DFT results

1. Ru(tmm)(CO)3 adsorbed on Ru(10-15) precovered with 8.9 NH per nm², 1.69 nm² cell, tmm: trimethylenemethane: optB88-vdW//rev-vdW-DF2 (remark: the same calculation in rev-vdW-DF2 missed its lab check on clean surfaces; it may split as it lands) coverage-induced change in adsorption energy from the clean surface (positive if weaker) 2.74 eV
2. the reactant complex of the gas-phase abstraction Rh(MeCp)(chd) + CH3 → Rh(cyclo[CH2CHCHCHCHCH])(MeCp) + CH4, doublet; chd: 1,3-cyclohexadiene: PBE0-D3(BJ)//ωB97X-D3(BJ) (remark: not checked against measurements) enthalpy change from the free reactants at 298 K -29.6 kJ mol⁻¹
3. Al–Cl bond cleavage in adsorbed AlCl on Rh(100), leaving Al* and Cl*: harmonic transition-state theory on RPBE//rev-vdW-DF2 log₁₀ of the forward rate constant k<sub>f</sub> (s⁻¹) at 200 °C 1.2, log₁₀ of the forward rate constant k<sub>f</sub> (s⁻¹) at 300 °C 3.1, log₁₀ of the forward rate constant k<sub>f</sub> (s⁻¹) at 400 °C 4.5, common logarithm of the rate constant of the back reaction in s⁻¹ per site, at 300 °C and unit coverages 8.9, log10 of the probability of reaction per surface impingement from the gas at 300 °C 0.0
4. a-HfO<sub>2</sub>/a-InGaZnO<sub>4</sub> stack, O atom (bonded to 3 Zn at 1.92 to 2.09 Å and 1 In at 2.10 Å; 2.9 Å from the defect's centre; 0.2 Å into the amorphous InGaZnO4 from the interface) at an O vacancy with added F (charge +1; 0.9 Å into the amorphous InGaZnO4 from the interface) in a stack: PBEsol ΔSCF on HSE06 geometries (remark: atoms' shifts narrowly missed their lab check; one small model of the interface; includes a wider rearrangement of the stack) O 1s chemical shift from the average binding energy in the bulk-like region of the amorphous InGaZnO<sub>4</sub> in the absence of the defect -0.08 eV, ΔE<sub>init</sub>(O 1s) relative to the mean binding energy inside defect-free a-InGaZnO<sub>4</sub> -0.09 eV, O 1s final-state shift, referenced to the mean peak position in the interior of the pristine amorphous InGaZnO<sub>4</sub> 0.01 eV
5. low-density amorphous InGaZnO<sub>4</sub> (5.53 g/cm³), O atom (neighbours Ga at 1.84 Å (which has 4 O), Zn at 1.89 Å (4 O), Zn at 1.95 Å (4 O)), defect-free, quenched sample 8, 1 eV broadening, energy scale calibrated to ZnO's measured peak: r²SCAN with a full core hole (remark: such values missed their lab check; a learned potential made the glass) E<sub>onset</sub> (O K-edge, σ = 0.25 Mb) 532.24 eV, O K-edge absorption centroid position in the 528–548 eV window 538.46 eV, X-ray absorption peak energy E<sub>p</sub> (O K edge, 1st of 2 peaks) 535.5 eV, O K-edge absorption peak energy (2nd of 2 peaks) 543.4 eV
6. amorphous SnO<sub>2</sub> containing an H_i defect, charge -1, with H bonded to Sn at 1.86 Å, Sn at 1.92 Å, and 2.36 Å from the nearest O: r²SCAN (remark: a learned potential made the glass; this method's wavenumbers just missed their lab check) maximum harmonic vibrational wavenumber of H 1464 cm⁻¹, net atomic charge of H from Bader analysis -0.41 e
7. AlGaSb<sub>2</sub> (space group P-4m2), Ti on the Al site, an ordered alloy, with the pure elements as reservoirs: HSE (remark: a hybrid suits this metal reservoir poorly; not checked against measurements) defect formation energy E^f for a mid-gap Fermi level 0.85 eV, equilibrium charge state for a mid-gap Fermi level 0.00 e, formation energy at the VBM for charge state 0 0.85 eV, formation energy at the VBM for charge state -1 1.59 eV
8. EtSH adsorbed on GaN(10-10), with one F on each top Ga and one H on each top N, coverage 1.01 per nm², intact: RPBE-D3//r²SCAN+rVV10 (remark: not checked against measurements) adsorbate binding energy E<sub>b</sub> (more negative = stronger binding) -0.67 eV
9. Nb monomer on monolayer WS<sub>2</sub>: r²SCAN+rVV10 nearest S neighbor distance in the transition-state geometry of the most favorable hop 2.45 Å, adatom z coordinate at the saddle point of the easiest hop, with the clean surface's topmost atom at z = 0 1.88 Å, atoms-in-molecules (AIM) charge at the saddle point of the minimum-barrier hop 0.68 e, absolute value of the Hirshfeld-projected spin moment on the adatom, easiest-hop TS 3.65 μB
10. diffusion of the interstitial H along the Σ11 (113)[1-10] symmetric tilt grain boundary in fluorite CoSi2: r²SCAN (remark: not checked against measurements) ΔE<sub>m</sub> ([1-10]) 0.73 eV, ΔE<sub>m</sub> ([33-2]) 0.86 eV, lowest activation energy for migration along the boundary minus that in the bulk 0.52 eV, migration barrier in the easiest direction minus the bulk's, plus the segregation energy 0.02 eV
11. CH<sub>3</sub>CH(CH<sub>3</sub>)CH<sub>3</sub> on the (001) face of Al/Cu-terminated η2-CuAl in the b < c < a setting: r²SCAN+rVV10//rev-vdW-DF2 (remark: the same calculation in rev-vdW-DF2 missed its lab check) adsorption energy ΔE<sub>ads</sub> (exothermic negative) -0.41 eV, formation energy relative to CH<sub>4</sub>(g) and H<sub>2</sub>(g) 1.74 eV
12. Si<sub>2</sub>Zr (space group Cmcm), Ta diffusion by exchange with a vacancy, on Zr's site, paired with a vacancy of Zr, axes c < a < b: r²SCAN q<sub>Bader</sub>(Ta) at the transition state 0.44 e, m_Ta at the TS 0 μB, relaxation volume ΔV<sub>rel</sub> at the transition state 10.8 Å^3, minimum Ta-Si distance at the transition state 2.32 Å, minimum Ta-Zr distance at the transition state 2.95 Å
13. reaction Ti(N(CH3)2)3(Cp)* → Ti(CH3NCH2)(N(CH3)2)2(Cp)* + H* on Si/Ti-terminated C54-TiSi2(131) (axes a < b < c): harmonic transition-state theory on optB88-vdW//rev-vdW-DF2 (remark: the same calculation in rev-vdW-DF2 missed its lab check on barriers; a bond is so stretched that an adsorbate may be little more than its pieces; the barrier may be too low, as DFT didn't follow the whole path) common logarithm of the rate constant of the back reaction in s⁻¹ per site, at 300 °C and unit coverages 2.1
14. gaseous Si(OMe)3(Me-amd), name: (N,N'-dimethylacetamidinato)trimethoxysilane: PBE0-D3(BJ)//ωB97X-D3(BJ) (remark: not checked against measurements) vertical ionization energy 7.88 eV, first adiabatic ionization energy 7.39 eV
15. dissociation of adsorbed Ir(CH<sub>2</sub>CHCH<sub>2</sub>)(CO)<sub>3</sub> to adsorbed Ir(CH<sub>2</sub>CHCH<sub>2</sub>)(CO)<sub>2</sub> and CO on the Ir(111) surface with CH<sub>2</sub>CHCH<sub>2</sub> preadsorbed at a coverage of 3.1 nm⁻², 1.61 nm² cell: r²SCAN+rVV10//rev-vdW-DF2 (remark: the same calculation in rev-vdW-DF2 missed its lab check on clean surfaces' barriers) transition-state energy referenced to the vapour-phase reactant -3.60 eV
16. wurtzite GaN with Li on 8.33% of the cation sites and Ti on 16.7% of the cation sites, stress-free, one quasi-random Ga36Ti8Li4N48 cell, uniform polarization reversal through the layered hexagonal structure: DFT-LDA (remark: not checked against measurements) ferroelectric switching energy barrier 268.1 meV per formula unit, end-point energy difference of the switching path (final minus initial) at fixed dopant arrangement -2.3 meV per formula unit, switched charge density along c divided by two (P<sub>s</sub>) 133.5 μC cm⁻²
17. cubic O<sub>3</sub>Sc<sub>2</sub>, Ge interstitial, in the lowest form on its migration path: HSE (remark: not checked against measurements) lowest principal elastic dipole moment at charge +4 and E<sub>F</sub> = E<sub>v</sub> (positive sign: defect expands the lattice) 13.4 eV, intermediate principal component of the defect elastic dipole in charge state +4, Fermi energy at the valence-band maximum, positive for a defect that expands the host 13.4 eV, largest eigenvalue of the defect force-dipole tensor at charge +4, with the Fermi level at the valence band edge (positive when the defect expands the lattice) 16.7 eV
18. gas-phase oxidative addition of Si<sub>2</sub>H<sub>6</sub> to IrH(PF<sub>3</sub>)<sub>3</sub> to form IrH(SiH<sub>3</sub>)<sub>2</sub>(PF<sub>3</sub>)<sub>3</sub>: ωB97X-D3(BJ) change in entropy from reactants to products at 298 K and 1 bar -196.2 J/(mol K), zero-point energy correction to the reaction enthalpy 13.1 kJ mol⁻¹
19. o-HfO<sub>2</sub> (space group Pca2<sub>1</sub>), defect pair of Sc on the Hf site and Zr on the Hf site, charge 0, spin 1/2, about C1 symmetry, nucleus: O with 1 Zr at 2.02 Å, 1 Hf at 2.10 Å and 1 Sc at 2.16 Å, 2.69 Å from the atom with the most spin: r²SCAN on HSE06 geometries (remark: the electron may be partly the host's own) ¹⁷O quadrupole coupling constant -0.73 MHz, atomic spin population (Voronoi partitioning) 0.055 electrons
20. non-crystalline In–Ga–Zn oxide with [In]:[Ga]:[Zn] = 5:1:6, O atom (neighbours Zn at 2.01 Å (which has 4 O), In at 2.09 Å (4 O), In at 2.24 Å (5 O), In at 2.28 Å (6 O); 2.61 Å from the defect) at an O vacancy (charge 0; the missing O was bonded to 3 In and 1 Zn; nearest metals Zn at 1.6 Å, In at 2.1 Å, In at 2.3 Å, In at 2.8 Å and In at 2.9 Å), 1 eV broadening, energy scale calibrated to ZnO's measured peak: r²SCAN with half a core hole (remark: not checked against measurements; a learned potential made the glass) O K-edge XAS peak cross-section (1st of 4 peaks) 1.20 Mb, σ<sub>peak</sub> (O K-edge, 2nd of 4 peaks) 0.56 Mb, O K-edge absorption cross section at the 3rd of 4 peaks 0.51 Mb, O K-edge absorption cross section at the 4th of 4 peaks 0.45 Mb
21. polar orthorhombic (Pca21) HfO2 with Al on 6.25% of the cation sites and Ta on 6.25% of the cation sites, (001) film at 0% biaxial strain, one quasi-random Hf28Al2Ta2O64 cell, uniform polarization reversal with oxygen crossing the cation planes, through Pbcm: GGA-PBEsol (remark: the same calculation in r2SCAN+rVV10 missed its lab check; real films switch at far lower fields) ideal coercive field from the steepest point of the switching energy profile, forward 16.7 MV/cm, intrinsic coercive field from the maximum slope of the switching path, backward 16.0 MV/cm
22. InN (space group P6_3mc) doped with 4.5×10²⁰ cm⁻³ of Te replacing 1.39% of the N atoms, periodic array of neutral dopants, at the undoped r2SCAN lattice, no spin-orbit coupling: TASK on r²SCAN geometries (remark: not checked against measurements) energy shift of the top of the valence band on doping, with the cores of the host atoms lined up -0.004 eV, remaining spectral weight at the top of the valence band 97 %, Te-projected weight of the valence-band edge 1.3 %, conduction-band shift ΔE<sub>c</sub> relative to the undoped crystal, aligned at the host cores -0.015 eV, conduction-band-edge spectral weight after doping 98 %, proportion of the CBM wavefunction residing on Te 0.5 %
23. alpha-Al2O3 (space group R-3c), C on O's site next to Mg on Al's site, charge 0, spin 1/2, about C1 symmetry, nucleus: O with 4 Al at 1.83 to 1.98 Å, 2.5 Å from the atom with the most spin: HSE oxygen-17 hyperfine interaction tensor eigenvalue closest to zero -13.8 MHz, ¹⁷O A-tensor eigenvalue of intermediate magnitude -13.9 MHz, oxygen-17 hyperfine interaction tensor eigenvalue farthest from zero -43.1 MHz, core-polarization contribution to the ¹⁷O isotropic hyperfine coupling constant 7.62 MHz
24. interstitial H in amorphous In-Ga oxide (In:Ga = 1:5), 180-atom sample no. 3, Fermi level at the conduction band minimum, against ½H2: r²SCAN (remark: a learned potential made the glass; the activation energy is too high, to judge by measurements) sum of the lowest formation energy and the long-range migration barrier, charge +1 0.36 eV
25. Cl on O's site in amorphous In-Ga-Zn oxide (In:Ga:Zn = 3:2:1), at an O site originally bonded to Ga at 1.82 Å, Zn at 1.88 Å, In at 2.14 Å: HSE06 (relaxed in HSE06) (remark: a learned potential made the glass; not checked against measurements; one site in one model) Fermi level, counted upwards from the conduction band minimum, at which the ion takes two electrons and parts into a neutral O vacancy and a distant ion (charge +1) 0.44 eV
26. MgSe<sub>2</sub>Zn (space group P-4m2), Sc on the Zn site, an ordered alloy, with the pure elements as reservoirs: r²SCAN+rVV10 with HSE06 band edges (remark: not checked against measurements) defect formation energy E^f for a mid-gap Fermi level -1.97 eV, equilibrium charge state for a mid-gap Fermi level 1 e
27. zinc-blende CSi, Ca on the Si site, charge -1, 1 unpaired electron: HSE06 (partly with r²SCAN force constants) + T-matrix (remark: not checked against measurements; the defect's scattering is probably a little low; a charged defect's resonance can depend on the cell's size; leaves out scattering by the defect's spin or reorientation; from a small supercell, whose images affect the defect strongly) first (lowest) phonon-scattering resonance frequency, from phase shifts, whether sharp or broad 4.7 THz
28. zinc-blende GaAs (space group F-43m), Se on As's site next to a vacancy of Ga, charge -1, spin 1/2, about Cs symmetry, nucleus: As with 4 Ga at 2.45 to 2.47 Å, 4.16 Å from the atom with the most spin, mean of 2 alike: PBEsol on HSE06 geometries (remark: probably depends on the cell's size; the isotropic part lacks core polarization; in a test radical the isotropic part was over 25% off the all-electron value) ⁷⁵As isotropic hfcc 6.95 MHz, axial component T of the As-75 hyperfine tensor (A∥ = a<sub>iso</sub> + 2T) 8.42 MHz
29. Ge(100)-(2×1):F with one F per dimer atom, etch step (*Ge)2(*GeF)GeF + NH3(g) → (*Ge)2(*GeF)Ge(NH2) + HF(g) (NH3 replacing F), 1.28 nm² cell: HSE06-D3(BJ)//r²SCAN+rVV10 (remark: its k-points omit Γ, so the gap may be too wide) theoretical E<sub>g</sub> of the thin slab before reaction, surface states included 1.75 eV, vacuum-aligned HOMO level of the starting slab -7.59 eV, E<sub>LUMO</sub> (slab, before reaction, vs. vacuum) -5.84 eV, theoretical post-step slab gap (thin slab, incl. surface states, free of gaseous products) 1.73 eV, E<sub>HOMO</sub> of the reacted slab (E<sub>vac</sub> = 0, any gas product removed) -7.03 eV, E<sub>LUMO</sub> − E<sub>vac</sub> of the slab (after the step, any gaseous product desorbed) -5.30 eV
30. gas-phase ion-pair formation e⁻ + IrCp(vtms)(CO) → IrCp(vtms)⁻ (rearranged) + CO⁺ + e⁻, vtms: vinyltrimethylsilane: PBE0-D3(BJ)//ωB97X-D3(BJ) (remark: not checked against measurements) thermochemical threshold at 0 K 15.53 eV
31. free-standing (100) slab of cubic (Fm-3m) ZrO<sub>2</sub> with 6 cation layers, with 2 H2O taken up on each face per 26 Å² cell: r²SCAN+rVV10 (remark: not checked against measurements; the film left that phase as it relaxed, and what it became depends on the search) excess normal force per unit width per face along the 5.08 Å cell edge (positive in tension) -6.24 N/m, excess stress per surface transverse to the 5.08 Å cell edge (positive values tensile) -3.05 N/m, magnitude of the shear component of the excess stress per face along the 5.08 Å axis 0.00 N/m
32. AlNi (space group Pm-3m), solute Ca atoms, rich limits set by the pure elements or spontaneous vacancies, ignoring other compounds: PBEsol on r²SCAN geometries (remark: the same calculation in r2SCAN missed its lab check; may not be converged with the cell's size; this route is in doubt) activation energy for Ni-vacancy-mediated diffusion at equilibrium under Ni-rich conditions, referenced to the most stable site 6.25 eV, Al-rich equilibrium activation enthalpy of diffusion via V_Ni, with its most stable site as the zero of energy 2.90 eV